Computed values

formula  space group  system  theory  remark  surface energy [J/m²]
cubic RhBi3  Im-3, cubic  (100)-oriented surface  r²SCAN+rVV10  -  0.87
rhombohedral Hf2RhPdSnAs  R3m, rhombohedral  (0001)-oriented surface  r2SCAN  may be polar  1.77
Ti6O11  C2/m  (20-3) surface  r2SCAN  -  0.89
monoclinic CsThCuPo3  P21/m, monoclinic  (20-1)-oriented surface  r²SCAN+rVV10  perhaps lowered by a distortion  0.29
monoclinic AgZn23O24  C2/m, monoclinic  (101)-oriented surface  r2SCAN  -  0.86
α-bismuth tetratitanate  -  (100)-oriented surface  r2SCAN  -  0.71
orthorhombic Y-124  Cmmm, orthorhombic  (151)-oriented surface  r2SCAN  -  0.96
orthorhombic TlGaO2  Ima2, orthorhombic  (011)-oriented surface  r2SCAN  -  0.72
Sr4GeS2  I41/amd  (001) surface  r2SCAN  -  0.67
monoclinic Sr4Ag2O5  C2/m, monoclinic  (310)-oriented surface  r2SCAN  -  0.57
orthorhombic PbBe3O4  Ama2, orthorhombic  (111)-oriented surface  r2SCAN  -  0.90
InAlF4  C2/c  (100) surface  r2SCAN  may be polar  1.68
orthorhombic CsAgZrTe2S  Pnma, orthorhombic  (100)-oriented surface  r²SCAN+rVV10  -  0.32
rhombohedral SrCaSeS  R3m, rhombohedral  (10-17)-oriented surface  r²SCAN+rVV10  -  0.84
InHf4S8  P-3m1  (0001) surface  r2SCAN  -  0.04
CsAlGeO4  Pma2  (110) surface  r2SCAN  perhaps lowered by a distortion  0.92
alpha-gallium(III) oxide  -  (01-15)-oriented surface  r2SCAN  -  1.56
MgMnTa4O12  Cmmm  (010) surface  r2SCAN  -  0.98
tetragonal Zr5Al13Ge2  I-4, tetragonal  (101)-oriented surface  r2SCAN  -  1.47
tetragonal CuAlBPN4  I-4, tetragonal  (103)-oriented surface  r2SCAN  -  1.86
tetragonal Fe2PdCu  P4mm, tetragonal  (212)-oriented surface  r2SCAN  -  2.01
tetragonal Cs3Ag2H4Br4F5  P-42m, tetragonal  (101)-oriented surface  r²SCAN+rVV10  -  0.24
HfGe7Se16  P-4  (111) surface  r²SCAN+rVV10  -  0.50
Mg2GeTe4  I-4  (110) surface  r²SCAN+rVV10  -  0.56